DFT results

regular Zn atom (as a self-trapping site) near the interface of amorphous Al2O3 on amorphous InGaZn4O7, 0.4 Å into the amorphous InGaZn4O7 from interface 2, at a site bonded to 4 O by HSE (remark: one site in one model; shallow levels aren't counted) -> equilibrium charge state over the entire bandgap of amorphous InGaZn₄O₇ 0.00 e
interstitial F atom in the vicinity of the a-HfO₂/a-InGaZn₄O₇ interface, 0.0 Å into the amorphous InGaZn4O7 from interface 1, bonded to 2 Hf + 1 Zn at charge -1 by TASK (remark: one site in one model; shallow levels aren't counted; includes a wider rearrangement of the stack) -> equilibrium charge state over the entire bandgap of amorphous InGaZn₄O₇ -1 e